First-principles data

scheelite-type scandium vanadate (I4_1/a), (001) face, 5.3 Å film by r2SCAN+D3(BJ) → valence band maximum below the vacuum level 8.18 eV
Mg3BN3 (P63/m) by PET-OMat-S (machine-learned potential) (remark: without LO-TO splitting) → highest Γ-point phonon frequency 990 cm⁻¹
Co9Ir (P-6m2) by optB88-vdW → N(E) within ~0.4 eV of E_F 1.119 states/eV per atom, spin polarization near E_F -27.38 %, largest local spin magnetic moment μ_spin 1.563 μ_B
Cd3Zn2Te5 (Cm), (010) surface, 6.7 Å film by r²SCAN → valence band maximum below the vacuum level 5.49 eV
VRh5, (010) film, about 11 Å thick, with Ir for the outermost Rh by HSE06 → work function 5.13 eV
Ga4NiPd3 (R3) by r²SCAN → unit-cell parameter a 6.888 Å, lattice constant c 8.277 Å
CaScSe2 (P4/mmm) by SCAN+rVV10 → N(E) within ~0.4 eV of E_F 0.441 states/eV per atom
iridium monoboride (P-6m2) by SOGGA → N(E) within ~0.2 eV of E_F 0.402 states/eV per atom, Fermi velocity averaged over the Fermi surface 4.235 10⁵ m/s
Mo3W4Ta (Pmmm), neutral Mo(Ta), 32-atom cell, from the pure elements by HSE06 (remark: doubtful: it includes the strain energy of another functional's geometry) → E_form 0.34 eV
Sn2Ni4Lu3La (Amm2) by r²SCAN → ρ_calc 9.691 g/cm3, mean nearest-neighbour distance 2.680 Å, unit-cell parameter a 3.618 Å, length of lattice vector b 10.49 Å, lattice constant c 10.26 Å, average distance between La and its 6 nearest neighbours 2.864 Å
Pt2ZrMg3 (Pmc2_1), (110) face, 7.4 Å film by HSE06 → work function 3.66 eV
Ni5PtCo (R3m), (11-20) face, 5.1 Å film by r²SCAN → work function 4.55 eV
GeSi8C (R3m), (11-20) surface, 5.6 Å film by PBEsol → surface energy 1.05 J/m2
o-FeLuO3, (100) face, 5.5 Å film by HSE06 → surface energy 1.25 J/m2
Hf3S2Se3Te (Cm), neutral Te-on-Se antisite (site 1 of 3), 27-atom cell, from the pure elements by rVV10 → E_form 0.82 eV
Pd3Ca2Sb (P6_3/mmc) by LDA (remark: doubtful: it includes the strain energy of another functional's geometry) → ΔH_f -0.83 eV/atom
enargite Cu3AsS4, Ni(Cu) (site 1 of 2), 1 in 12 by r²SCAN → substitution energy 0.36 eV
CaSr2BaTe4 (P2/m) by HSE06 → unit-cell parameter a 8.223 Å, length of lattice vector b 4.748 Å, lattice constant c 8.227 Å
ZnC (P-3m1), neutral V(C), 36-atom cell by rVV10 (remark: doubtful) → N(E) within ~0.4 eV of E_F 0.221 states/eV per atom
Cu3Zr (P6_3/mmc), (0001) face, 10.4 Å film by HISS (remark: doubtful: it includes the strain energy of another functional's geometry) → surface energy 1.78 J/m2
Co3Ti2Sc (P4/mmm) by SevenNet-0 (machine-learned potential) → elastic modulus C44 25.71 GPa, ν_H 0.406, longitudinal acoustic velocity (polycrystalline average) 5.325 km/s, shear sound speed (polycrystalline) 2.115 km/s, Debye temperature Θ_D from the average sound velocity 296.8 K
H2MnPO5 (C2/c) by PBEsol+U (remark: not the ground state) → largest local spin magnetic moment μ_spin 3.837 μ_B
AgY2Mg (P4/mmm), (110) face, 7.8 Å film by r²SCAN → mean nearest-neighbour distance 3.109 Å, distance between the top and bottom atomic planes of the slab 5.330 Å, minimum interatomic distance 2.998 Å
Al3Ga2RuSc3 (P-62m) by HSE06 → atomic volume 17.6 Å³ per atom
Co4Mn (I4/m), (110) face, 3.9 Å film by r2SCAN+SOC → magnetic moment 2.29 μ_B/atom
Fe7Nb6 (R-3m) by PBEsol → unit-cell parameter a 4.804 Å, lattice constant c 26.33 Å
LiCaBi (Pnma) by HSE06 (remark: doubtful: it includes the strain energy of another functional's geometry) → ΔH_f -0.93 eV/atom
SnIn2GeTe4 (P2/m) by PBEsol → ΔH_f -0.22 eV/atom
Zn2RbCsP2 (P-3m1), (11-20) face, 6.1 Å film by PET-OMAD-S (machine-learned potential) → surface energy 0.45 J/m2
lanthanum lutetium oxide (P3m1), (11-20) face, 3.7 Å film by HSE06 → theoretical E_g^dir 4.180 eV; vs measured: bulk LaLuO3 (perovskite, Pnma): optical gap 5.6 eV
vanadium aluminum carbide (R3m), (11-20) face, 8.6 Å film by mBEEF → N(E) within ~0.2 eV of E_F 0.591 states/eV per atom
Y2OIBr (C2/m) by r2SCAN+D3(BJ) → average distance between Br and its 3 nearest neighbours 2.901 Å, average distance between I and its 3 nearest neighbours 3.141 Å